crystal & space group & method & remark & result \\
\hline
strontium cadmium antimonide SrCd$_2$Sb$_2$ & P$\bar{3}$m1 & GGA-PBEsol & doubtful & density of states within about 0.2 eV of the Fermi level 0.024 states/eV per atom \\
3R-niobium disulfide & R3m & LDA (VWN) & - & density of states within about 0.2 eV of the Fermi level 0.940 states/eV per atom; mean Fermi velocity 2.295 10⁵ m/s \\